Zr3Pt2PdZn3 [P-62m] / LDA (remark: doubtful: it includes the strain energy of another functional's geometry) / formation energy -0.75 eV/atom
YWC2 [Pnma], (110) slab, 4.3 Å thick film / HSE12s+SOC / computed band gap 0.00 eV
YPd3Au4 [Immm], (100) surface, 4.0 Å film / r2SCAN / density of states within about 0.2 eV of the Fermi level 0.392 states/eV per atom
Mg15BeC32 [Immm] / PBEsol / computed widest gap near the Fermi level 2.323 eV / computed gap between filled and empty levels 2.323 eV
LaYAg2 [P4/mmm] / PET-OMat-S (machine-learned potential) (remark: without LO-TO splitting) / highest zone-center phonon 129 cm-1
cubic Laves phase TiCr2, Co replacing Cr (CoCr), with 25% cobalt / r2SCAN+rVV10 / density of states within about 0.4 eV of the Fermi level 1.065 states/eV per atom
Mg2Pt4Pd2B [I4/mmm], (101) slab, 18.6 Å thick film / PBEsol / density of states within about 0.2 eV of the Fermi level 0.537 states/eV per atom
Ag7Cu [Cmmm], neutral Ag monovacancy (VAg) (next to 12 Ag), 32-atom supercell / r2SCAN+D3(BJ)-ATM (remark: doubtful) / density of states within about 0.4 eV of the Fermi level 0.245 states/eV per atom
ScTa2Al4 [I4/mmm], Hf replacing Ta (HfTa), 1/8 substitution / r2SCAN / lattice constant a 6.772 Å / lattice constant c 5.447 Å / mean distance from the doped site to its 10 nearest neighbours 2.822 Å / change in volume per atom 1.089 %
FeCo3Ni8 [P-31m] / PBEsol+DMFT / largest lasting moment of a d shell in the paramagnet 2.523 μB / largest instantaneous moment of a d shell 2.756 μB
AuCu4Zn4 [I4/mmm] / SevenNet-l3i5 (machine-learned potential) / shear modulus (Hill average) 16.76 GPa / Young's modulus (Hill average) 48.04 GPa / elastic constant C11 149.0 GPa / elastic constant C12 103.1 GPa / elastic constant C13 107.1 GPa / elastic constant C33 141.2 GPa
MgYAu2 [P4/mmm] / PBEsol / elastic constant C33 133.1 GPa / elastic constant C44 38.11 GPa / Poisson's ratio (Hill average) 0.330 / longitudinal speed of sound in a polycrystal 3.568 km/s / transverse speed of sound in a polycrystal 1.796 km/s / elastic Debye temperature 221.1 K
Pb2CdSeTe2 [P3m1], neutral Te monovacancy (VTe) (next to 3 Cd and 3 Pb), 24-atom host supercell, chemical potentials taken from the elemental phases / SOGGA / formation energy 1.75 eV
Ba3NF3 [P21/m], Se substituting for N, 1 in 4 / r2SCAN / net spin moment of the cell 1 μB / largest spin moment on one atom 0.028 μB
Sc3Zn4Al2 [C2/m], (010) slab, 6.5 Å thick film / r2SCAN / surface energy 1.57 J/m2
Sc4InSnC2 [P-6m2], Nb replacing Sc (NbSc) (site 1 of 2), 1/16 substitution / r2SCAN / lattice constant a 3.354 Å / lattice constant c 14.89 Å / mean distance from the doped site to its 3 nearest neighbours 2.119 Å / change in volume per atom -1.238 %
YNi2Ge [P63/mmc] / LDA / density of states within about 0.2 eV of the Fermi level 0.656 states/eV per atom
MoNi2 [P6/mmm], (11-20) slab, 10.1 Å thick film / PBEsol / computed band gap 0.00 eV
SrCuAl2 [R-3m] / PBEsol+U / density of states within about 0.4 eV of the Fermi level 0.585 states/eV per atom
Sr4IrO6 [R-3c], H replacing O (HO), 1/24 substitution / r2SCAN / lattice constant a 9.756 Å / lattice constant c 11.87 Å / mean distance from the doped site to its nearest neighbour 1.656 Å / change in volume per atom -0.012 %
SrMgCu2 [P63/mmc], neutral Mg on the Cu site (MgCu), 32-atom supercell / r2SCAN / density of states within about 0.4 eV of the Fermi level 0.461 states/eV per atom
Sr2Rh4AgSb3 [P-4m2], Au replacing Rh (AuRh) (site 1 of 3), 1/16 substitution / PET-MAD-S 1.6 (machine-learned potential) / substitution energy 0.69 eV
GeSe, Al replacing Ge (AlGe) in a sheet, with 11.1% aluminum / HSE06 / computed widest gap near the Fermi level 1.921 eV / largest spin moment on one atom 0.073 μB
Ca2PdAu [P21/m], (010) slab, 6.7 Å thick film / WC (remark: doubtful: it includes the strain energy of another functional's geometry) / surface energy 1.04 J/m2